{"formula": "NbV3Sn2C2", "sg": "P3m1", "xc": "r²SCAN", "Fermi-level DOS projected onto Nb 4d orbitals (per eV per Nb atom)": 0.55, "Fermi-level DOS projected onto V 3d orbitals (per eV per V atom)": 1.00, "Fermi-level DOS projected onto Sn 5s orbitals (per eV per Sn atom)": 0.040, "Fermi-level DOS projected onto Sn 5p orbitals (per eV per Sn atom)": 0.19, "Fermi-level DOS projected onto C 2p orbitals (per eV per C atom)": 0.091}
{"formula": "NbPd12Cu3", "sg": "P4/mmm", "xc": "r²SCAN", "electronic DOS at the Fermi energy [per eV per atom]": 0.79}
{"formula": "Ta2Mn3Sn", "sg": "P6_3/mmc", "xc": "r²SCAN", "Sn 5p PDOS per atom integrated over occupied states": 3.2, "occupied Sn 5p band centre relative to EF [eV]": -4.00}
{"formula": "Sr2PN3", "sg": "Cmcm", "xc": "r²SCAN", "c-axis hole mass mh,c [m0]": 0.67, "hole eff. mass (b direction) [m0]": 0.85}
{"formula": "Ca2AgSi3", "sg": "Fddd", "xc": "r²SCAN", "perceptual lightness L*": 71, "color coordinate a*": -1, "colour coordinate b*": -4, "CIELAB chroma": 4}
{"formula": "SrCu3Zr4O12", "sg": "Im-3", "xc": "r²SCAN", "electron effective mass for density of states calculations [m0]": 10, "Nc at 300 K [cm^-3]": 8.4e+20, "separation between the lowest conduction band and the next one of the same spin [eV]": 0.00, "effective mass of a hole (m*h) [m0]": 3.4, "effective hole mass for density of states calculations [m0]": 7.3, "effective DOS Nv (T = 300 K) [cm^-3]": 5e+20}
{"formula": "PrMo6Se8", "sg": "R-3", "xc": "r²SCAN", "ε2 at 0.5 eV excluding the intraband (Drude) term": 7.1, "ε2 at 0.75 eV excluding the intraband (Drude) term": 4.0, "ε2 at 1 eV excluding the intraband (Drude) term": 2.5, "ε2 at 1.25 eV excluding the intraband (Drude) term": 3.9, "ε2 at 1.5 eV excluding the intraband (Drude) term": 4.5, "ε2 at 2 eV excluding the intraband (Drude) term": 11}
{"formula": "BaCu4P10", "sg": "R3m", "xc": "r²SCAN", "me* [m0]": 0.22}
{"formula": "KLaSiO4", "sg": "Pnma", "xc": "r²SCAN", "c-axis hole mass mh,c [m0]": 1.8, "hole eff. mass (b direction) [m0]": 1.8, "hole effective mass along the a axis [m0]": 14}
{"formula": "ScAu4In", "sg": "C2/m", "xc": "r²SCAN", "avg. Bader vol. (Sc) [Å3]": 10.2, "avg. Bader vol. (Au) [Å3]": 21.4, "avg. Bader vol. (In) [Å3]": 16.4}
{"formula": "SrPtZn2", "sg": "Cmcm", "xc": "r²SCAN", "Pt 5d PDOS per atom integrated over occupied states": 9.5, "occupied Pt 5d band centre relative to EF [eV]": -3.35, "Zn 3d PDOS per atom integrated over occupied states": 10, "occupied Zn 3d band centre relative to EF [eV]": -7.36}
{"formula": "AcFeN3", "sg": "C2/m", "xc": "r2SCAN shifted to the HSE06 gap", "zero-frequency electronic refractive index": 2.82, "optical dielectric constant": 7.94, "n at 589 nm": 3.55, "optical anisotropy Δn in the long-wavelength limit": 1.126, "optical birefringence at 589 nm": 1.627, "E_onset (direct absorption, α = 1/μm) [eV]": 2.05}
{"formula": "V17Mn3Si12", "sg": "Amm2", "xc": "r²SCAN", "mean atoms-in-molecules (AIM) charge on V [e]": 0.81, "mean atoms-in-molecules (AIM) charge on Mn [e]": 0.08, "mean atoms-in-molecules (AIM) charge on Si [e]": -1.17}
{"formula": "EuMg2OsH8", "sg": "P-3m1", "xc": "r2SCAN shifted to the HSE06 gap", "zero-frequency electronic refractive index": 2.10, "optical dielectric constant": 4.39, "n at 589 nm": 2.22, "optical anisotropy Δn in the long-wavelength limit": 0.023, "optical birefringence at 589 nm": 0.052, "E_onset (direct absorption, α = 1/μm) [eV]": 2.48}
{"formula": "Mg3Ag3AuZn2", "sg": "P-62m", "xc": "r²SCAN", "Fermi-level DOS projected onto Ag 4d orbitals (per eV per Ag atom)": 0.032, "Fermi-level DOS projected onto Au 5d orbitals (per eV per Au atom)": 0.031, "Fermi-level DOS projected onto Zn 3d orbitals (per eV per Zn atom)": 0.003}
{"formula": "Ca2In3Sn3", "sg": "Pmmm", "xc": "r²SCAN", "avg. Bader vol. (Ca) [Å3]": 14.4, "avg. Bader vol. (In) [Å3]": 28.2, "avg. Bader vol. (Sn) [Å3]": 32.0}
{"formula": "Y3NiSe2", "sg": "Immm", "xc": "r²SCAN", "total magnetic moment per atom [μ_B/atom]": 0.00}
{"formula": "TlP5", "sg": "Pmc2_1", "xc": "HSE06", "calculated bandgap [eV]": 1.73}
{"formula": "CuNi2Ti3(PO4)6", "sg": "P1", "xc": "HSE06", "maximum magnitude of the atomic-sphere moment μ(Ni) [Bohr magnetons]": 1.77, "maximum magnitude of the atomic-sphere moment μ(Cu) [Bohr magnetons]": 0.82}
{"formula": "La2Au3Ga6", "sg": "P-62m", "xc": "r²SCAN", "wavelength of the reflectance dip [nm]": 500, "dip reflectivity R_dip [%]": 49}
{"formula": "SrGeMoO5", "sg": "C2/c", "xc": "r2SCAN+U", "magnitude of the Ge quadrupole coupling constant [MHz]": 9.37, "highest zero-field quadrupole resonance frequency of the Ge nuclei [MHz]": 1.56, "Mo-site Vzz [×10²¹ V/m²]": 12.5, "quadrupole asymmetry parameter for molybdenum": 0.75, "magnitude of the Mo quadrupole coupling constant [MHz]": 6.65, "highest zero-field quadrupole resonance frequency of the Mo nuclei [MHz]": 1.83}
{"formula": "CsCrTe2", "sg": "R3m", "xc": "r2SCAN+rVV10", "electron effective mass for density of states calculations [m0]": 5.9, "Nc at 300 K [cm^-3]": 3.6e+20, "separation between the lowest conduction band and the next one of the same spin [eV]": 0.19, "effective mass of a hole (m*h) [m0]": 0.92, "effective hole mass for density of states calculations [m0]": 2.1, "effective DOS Nv (T = 300 K) [cm^-3]": 7.6e+19}
{"formula": "AcOBr", "sg": "P4/nmm", "xc": "r²SCAN", "energy spacing of the two uppermost valence bands [eV]": 0.00}
{"formula": "Rb2Sn2O3", "sg": "R-3m", "xc": "r²SCAN", "mean atoms-in-molecules (AIM) charge on Rb [e]": 0.82, "mean atoms-in-molecules (AIM) charge on Sn [e]": 1.25, "mean atoms-in-molecules (AIM) charge on O [e]": -1.38}
{"formula": "C14 Laves phase TbTc2", "xc": "r²SCAN", "nearest-neighbour spacing d(Tc–Tc) [Å]": 2.61, "shortest Tb–Tc bond length [Å]": 3.14}
{"formula": "Sc4TiAl5", "sg": "P4/mmm", "xc": "r²SCAN", "avg. Bader vol. (Sc) [Å3]": 12.6, "avg. Bader vol. (Ti) [Å3]": 13.6, "avg. Bader vol. (Al) [Å3]": 24.3}
{"formula": "312 MAX phase Ti3SnC2", "xc": "r²SCAN", "volume per atom [Å^3/atom]": 13.3}
{"formula": "Zr4Ga3Al", "sg": "Pmm2", "xc": "r²SCAN", "ε2 at 3 eV excluding the intraband (Drude) term": 13, "ε2 at 5 eV excluding the intraband (Drude) term": 9.2}
{"formula": "Ba2Au5In3", "sg": "P-4m2", "xc": "r²SCAN", "Fermi-level DOS projected onto Ba 5d orbitals (per eV per Ba atom)": 0.32, "Fermi-level DOS projected onto Au 5d orbitals (per eV per Au atom)": 0.061, "Fermi-level DOS projected onto In 5s orbitals (per eV per In atom)": 0.057, "Fermi-level DOS projected onto In 5p orbitals (per eV per In atom)": 0.48}
{"formula": "Tutton salt Cs2Ni(SO4)2·6H2O", "xc": "r2SCAN+U", "ratio of bulk modulus to shear modulus": 2.87, "P-wave velocity VP [km s⁻¹]": 3.78, "shear wave velocity [km s⁻¹]": 1.84, "average speed of sound [km s⁻¹]": 2.07, "θ_Debye [K]": 273, "amorphous limit of the lattice thermal conductivity [W m⁻¹ K⁻¹]": 0.81}
{"formula": "Ca2MgCu3Sn4", "sg": "P-4m2", "xc": "r²SCAN", "shortest Cu–Sn bond length [Å]": 2.54, "shortest Mg–Sn bond length [Å]": 2.77, "shortest Ca–Cu bond length [Å]": 3.32}
{"formula": "CsSe2IO8", "sg": "C2/m", "xc": "r²SCAN", "hole eff. mass (b direction) [m0]": 3.7, "effective mass of holes at 2° to the a-axis [m0]": 6.1}